Simulation summary

titanium monosilicide (space group Pnma), Mn at the Ti position (MnTi) | RPBE on r2SCAN geometries (remark: not checked against measurements) | solution energy of Mn relative to bulk Mn and bulk Ti 1.61 eV
a-SiO2 (4.1 OH/nm²), reaction O-H* + SiI4 → O-SiI3* + HI (first ligand exchange), slab area 1.45 nm² per cell | r2SCAN+rVV10 (remark: one patch of a glass that a learned potential made) | saddle-point distance R(H···I) of the bond formed in the reaction 2.89 Å | saddle-point distance R(Si···O) of the bond formed in the reaction 1.93 Å | saddle-point distance R(H···O) of the bond formed in the reaction 1.43 Å | interatomic O-H distance at the TS for the shorter of two bonds that break 0.98 Å | transition-state O-H bond length, longer of the two bonds broken 1.05 Å | saddle-point distance R(Si···I) of the bond broken in the reaction 2.69 Å
reaction NiCp(NO)(g) + 4 SiHCl3(g) + 4 H2(g) → NiSi(s) + CpH(g) + 3 SiCl2(g) + 6 HCl(g) + NH3(g) + H2O(g) | CCSD(T) with measured sublimation enthalpies and rev-vdW-DF2's formation energy of the solid | 298 K reaction enthalpy 5.09 eV
the reaction SiCl2N(CH3)2* → SiClN(CH3)2* + Cl* on Si-terminated Mo5Si3(110) | r2SCAN+rVV10//rev-vdW-DF2 (remark: the same calculation in rev-vdW-DF2 missed its lab check) | activation energy (Ea) relative to the adsorbed reactant state 0.52 eV
hydroxylated (-111) surface of monoclinic ZrO2 with 4.5 bridging OH groups per nm², O atom (bonded to C, and to Zr of the surface) of intact adsorbed acetone, surface coverage 0.75 nm⁻² | r2SCAN+rVV10 (remark: a bond of the surface opens) | oxygen–carbon bond length 1.37 Å | O–Zr bond length to the surface 2.03 Å | z − z(top heavy atom of the adsorbate-free surface) 0.3 Å
short-circuited W(110)/Hf0.5Zr0.5O2(001)/W(110) capacitor with a polar Pca2_1 film, 8 cation planes thick, ordered alloy, bcc W strained to fit the film, abrupt single-domain model, polarization counted from cubic fluorite, with Mo in place of all the outermost cations and 1 O added for each outermost cation at its top interface, polarized away from the top interface | r2SCAN+rVV10 (remark: not checked against measurements) | P⊥ (E = 0, mid-film structure, vs. cubic fluorite) 53.1 μC/cm² | perpendicular strain ε⊥ at the centre of the film, measured from bulk with the same in-plane lattice -0.1 % | bulk ⟨Δz⟩ (mean out-of-plane polar cation–anion offset) 0.29 Å
β-phase Si3N4 (0001) surface with areal densities of 6.0 NH2/nm² and 6.0 NH/nm², band of the rock of NH2 bonded to Hf and Si (mixed with the twist of NH2 bonded to Hf and Si; one mode per cell) at the reacting site after the step N-H* + HfCl4 → N-HfCl3* + HCl, supercell cross-section 1.5 nm² | r2SCAN+rVV10 (remark: the product may have lower forms) | contribution of the assigned motion to the band 41 %
YAl3N4 (space group Cm), Sr on Y's site, an ordered alloy | DD-RSH-CAM (remark: this method missed its lab check) | acceptor level (0/-) above Ev 1.61 eV | acceptor level (0/-) below Ec 2.65 eV